Si(100)-(2×1), with one H on each dimer atom, acetylacetone (enol) adsorbed, 1.18 nm² cell | r2SCAN+rVV10 | d_min(O_molecule–Si_surface): 3.26 Å
single Ag adatom at a B-type step on Ag(111) | transition-state theory on RPBE with r2SCAN+rVV10's prefactor (remark: the same calculation in r2SCAN+rVV10 missed its lab check on barriers; the prefactor is assumed, and may be tenfold off) | exchange rate per path for step descent at 25 °C: 9.2e+08 s⁻¹ | exchange rate per path for step descent at 100 °C: 4e+09 s⁻¹ | exchange rate per path for step descent at 250 °C: 2.1e+10 s⁻¹ | exchange rate per path for step descent at 400 °C: 5.3e+10 s⁻¹
CaF2 (calcium fluoride) (Fm-3m, No. 225), Na incorporated on the Ca sublattice (Na_Ca), ground-state configuration in each charge state | HSE06 (remark: the supercell may bias an open shell's anisotropy; not checked against measurements) | lowest of the three principal elastic dipole components, charge +1, Fermi level pinned to the VBM (positive = lattice dilation): 1.9 eV | middle of the three eigenvalues of the elastic dipole P, charge state q = +1, Fermi level pinned at the VBM, P > 0 for expansion: 2.1 eV | largest elastic dipole eigenvalue at charge +1, Fermi energy at the valence-band maximum (positive if the lattice expands): 6.3 eV
ZrO2:Ge (6.25 cat%) in the monoclinic P21/c phase, film constrained in plane to the (001) net of the polar phase, biaxially strained by +3%, own lowest-energy orientation, alloy modeled by one Zr30Ge2O64 SQS | LDA (remark: not checked against measurements) | mean static k value at fixed strain: 20.0 | clamped static ε⊥ with the long axis and the twofold axis in-plane: 21.8 | mean optical dielectric constant: 5.24 | smallest eigenvalue of the static εr tensor at zero strain change: 17.4 | ε2^S (static, ε1^S ≤ ε2^S ≤ ε3^S, principal values): 20.7 | largest principal static dielectric constant at fixed strain: 21.8
loss of one H atom from adsorbed CH3OH to the Mo(110) surface, leaving CH3O* and H*, at a bromine precoverage of 6.2 atoms per nm², slab area 1.12 × 10⁻¹⁴ cm² per cell | optB88-vdW//rev-vdW-DF2 (remark: the same calculation in rev-vdW-DF2 missed its lab check on clean surfaces' barriers) | forward barrier Ea,fwd, referenced to the adsorbed reactant: 0.49 eV | Ea,rev (from separately adsorbed products): 1.82 eV | change in transition-state energy from the clean surface, with both energies relative to the gas: 0.18 eV
alpha-Al2O3 (R-3c), interstitial C, net spin 0 μB at charge +4 and 1 μB at charge +3, in a metastable form at charge +4 | HISS (remark: the same atoms are lower as another defect; an unsure charge correction; this method missed its lab check) | ε(4+/3+) − Ev: 2.49 eV | Ec − ε(4+/3+): 6.96 eV
a-InGaZnO (In:Ga:Zn = 1:3:2), O atom (bonded to 2 Ga and 1 Zn; 2.88 Å from the defect) at an O vacancy holding one H (charge -1; as H on metal; the missing O was bonded to 2 In and 1 Ga; nearest metals Ga at 1.8 Å, In at 1.8 Å, In at 2.0 Å, Ga at 3.2 Å and Ga at 3.2 Å) | r²SCAN (remark: such values missed their lab check; a learned potential made the glass; it may ionize in a larger cell; metals trap two of the electrons, and in HSE06 such forms are almost never as stable as charge +1) | ¹⁷O C_Q: -4.38 MHz | asymmetry parameter η of the electric field gradient tensor: 0.58
a-InGaZnO (In:Ga:Zn = 4:2:3), Zn atom (bonded to 4 O at 1.93 to 2.00 Å), non-defective cell, melt-quench realization 6 | LAK on r2SCAN geometries (remark: such values missed their lab check; a learned potential made the glass) | zinc-67 quadrupolar coupling C_Q: 14.3 MHz
Ge4SSe3 (P-1, No. 2), Zr incorporated on the Ge sublattice (Zr_Ge), at the 2i position of the ordered alloy, a site surrounded by 1 S and 2 Se atoms at 2.53 Å on average | G0W0@r2SCAN + r2SCAN+rVV10 relaxation energies (remark: a lower state may be missing; less sure for a partly filled d or f shell; not converged with the cell's size; not checked against measurements) | ε(2+/+) − Ev: 0.69 eV
C2H6/freestanding 1L-MoS2 with V_S in the top S plane at a concentration of 1 per 16 sites of that plane, intact molecule, surface coverage 0.72 nm^-2 | HSE06-D3//r2SCAN+rVV10 (remark: not checked against measurements) | ΔE_ads (negative means binding): -0.34 eV
the 180° domain wall on (10-10) in wurtzite LiI, the zigzag inversion boundary IDB*, at +3% biaxial strain across the polar axis | HSE06 on r2SCAN+rVV10 geometries (remark: not checked against measurements; small changes of the gap are unreliable) | calculated VBM–CBM gap (of a single domain, on the supercell's k-mesh): 5.17 eV | calculated VBM–CBM gap (with the walls, on the supercell's k-mesh): 5.16 eV | ΔEv (relative to single domain): 0.02 eV | change in conduction band minimum from the single-domain value: 0.00 eV
initially adsorbate-free monoclinic HfO2(-111) after uptake of 3.1 HCl per nm², periodic surface cell, 1.31 nm² in area | r2SCAN+rVV10 (remark: a rebuilt layer, which a real surface needn't reach) | change in the vacuum level from the unmodified surface, with potentials aligned deep in the slab: 0.73 eV
densified a-SiO2, one triplet O2 molecule, single-cell bottleneck, ring: 10 Si + 10 O, centre to nearest atom of unperturbed glass: 1.96 Å, shortest contact: O–O 2.38 Å | r2SCAN on r2SCAN+rVV10 geometries (remark: not checked against measurements; the glass is a bond-switching model; the search can miss sites where the gas takes an electron or reacts) | activation energy for permeation, from the gas phase to the top of the easiest path through the glass: 1.21 eV | energy barrier for diffusion along the easiest path through the glass (highest point minus lowest-energy site): 1.27 eV
TaNiAs (tantalum nickel arsenide) (Pnma, No. 62), geometry optimized at the r²SCAN level, axis convention b < a < c | GGA-PBEsol | ρ₀λ product along a (constant mean free path approximation): 44.3 ×10⁻¹⁶ Ω m² | ρ₀λ product along b (constant mean free path approximation): 50.1 ×10⁻¹⁶ Ω m² | ρλ along the c axis at constant λ: 49.5 ×10⁻¹⁶ Ω m² | resistivity scaling figure of merit ρλ (constant-λ approximation, from orientation-averaged σ): 47.8 ×10⁻¹⁶ Ω m²
ligand-exchange pathway from MoCl4 + SiH(CH3)3 to MoHCl3 + SiCl(CH3)3 in the gas phase | transition-state theory with Eckart tunneling on PBE0-D3(BJ)//ωB97X-D3(BJ) (remark: not checked against measurements) | log10 of the bimolecular rate constant in cm³/(molecule·s) at 100 °C (high-pressure limit): -23.3 | log10 of the bimolecular rate constant in cm³/(molecule·s) at 200 °C (high-pressure limit): -21.6 | log10 of the bimolecular rate constant in cm³/(molecule·s) at 300 °C (high-pressure limit): -20.4 | log10 of the bimolecular rate constant in cm³/(molecule·s) at 400 °C (high-pressure limit): -19.5
clean Ir(111) surface, Cl atom (bonded to Mo) of intact adsorbed MoOCl4, areal coverage of 0.98 per square nanometer | r2SCAN on r2SCAN+rVV10 geometries (remark: partly dissociated, with a bond stretched by over 18%; at best metastable, as a reacted form is lower) | Cl Bader charge (ground state): -0.47 e
transition state in the aqueous cleavage of the Ga-N bond of [Ga(OH)3-NH2]⁻ (a cluster model of GaN in an alkali) by water, 3 further explicit waters, in pure water, hydrolysis; at this point: Ga-N breaks | ωB97M-V/SMD//B3LYP-D4 | Ga–N(leaving group) Wiberg bond index: 0.12 | IAO charge on the central Ga atom: 1.30 e | IAO charge on the leaving N: -0.83 e
gaseous GaMe2(NMe2), name: (dimethylamido)dimethylgallium | ωB97X-D3(BJ) | Hirshfeld charge on Ga: 0.51 e | net charge on each methyl ligand from Hirshfeld population analysis: -0.16 e | Hirshfeld charge of the dimethylamido group: -0.19 e
electron-induced heterolysis IrCl(PF3) → IrCl⁺ + PF3⁻ in the gas phase | ωB97M-V//ωB97X-D3(BJ) (remark: not checked against measurements) | reaction threshold energy from thermochemistry at 0 K: 11.63 eV
Al(N(CH3)2)2(iPr-amd) adsorbed on Al/Ni-terminated NiAl(110), iPr-amd: N,N'-diisopropylacetamidinate | rev-vdW-DF2 | ZPE change on adsorption: 0.1 eV | net adsorbate charge (Bader partitioning of the electron density): -0.37 e | work function shift on adsorption at 1 adsorbate per 1.64 nm²: -1.40 eV | highest-frequency harmonic mode of the adsorbate: 3118 cm-1
a-WO3 with 4.1 OH/nm² (W native oxide model), reaction Ru(EtCp)2 → C14H17Ru* + H* (by C-H scission; Ru(EtCp)2 = bis(ethylcyclopentadienyl)ruthenium), 1.46 nm² of surface per supercell | optB88-vdW//r2SCAN+rVV10 (remark: not checked against measurements; one patch of a glass that a learned potential made) | E(adsorbed products) − E(separated reactants): 0.17 eV
rhombohedral FOY (R-3m, No. 166), Gd incorporated on the Y sublattice (Gd_Y) | r2SCAN with HSE06 band edges (remark: the carriers may be the host's own; a charge may not be stable; the host's gap may be too narrow; the carriers probably lie mostly on the host's atoms; 4f levels left out) | ε(0/-) − Ev: 6.20 eV | Ec − ε(0/-): 0.44 eV | ε(-/2-) − Ev: 6.31 eV | Ec − ε(-/2-): 0.33 eV
InGaZnO4 (amorphous, low density, 5.24 g/cm³), In atom (neighbours O at 2.05, 2.05, 2.06, 2.21 and 2.30 Å; nearest metal Zn at 3.12 Å; 2.61 Å from the defect) at interstitial H (charge +1; as a hydroxyl; nearest metals In at 2.6 Å, In at 2.7 Å, In at 2.7 Å, Zn at 2.7 Å and Zn at 3.6 Å) | r²SCAN (remark: such values missed their lab check, which had only other elements; a learned potential made the glass) | ¹¹⁵In quadrupolar coupling constant C_Q: -230 MHz | asymmetry parameter η of the electric field gradient tensor: 0.72
the aqueous equilibrium [Cd(H2O)7]²⁺ + C3H2O4²⁻ ⇌ [Cd(C3H2O4)(H2O)6] + H2O, ligand, in any protonation state: malonate | ωB97M-V/SMD//B3LYP-D4 with no outer waters (remark: this method missed its lab check; the method's mean absolute error on like measurements is 8.1 log units) | log₁₀ K_bind (25 °C): 8.6 | standard Gibbs free energy of reaction at 25 °C: -48.9 kJ mol⁻¹